Calculated properties

Task: estimate the rev-vdW-DF2 result for Sc in place of one N atom 4.3 Å below the TiN(100) surface (Sc relaxes off the site) (remark: this method missed its lab check on pure metals).
Answer: E_subst(Sc_N) relative to Sc(s) and NH3(g) − 3/2 H2 9.83 eV

Task: estimate the r²SCAN-D4/SMD//B3LYP-D4 with no outer waters result for the aqueous complexation reaction [Sn(H2O)5]2+ + NH2OH = [Sn(NH2OH)(H2O)4]2+ + H2O (ligand, in any protonation state: hydroxylamine) (remark: the same calculation in ωB97M-V/SMD missed its lab check; the method's mean absolute error on like measurements is 10.1 log units).
Answer: log₁₀ K_bind (25 °C) 5.4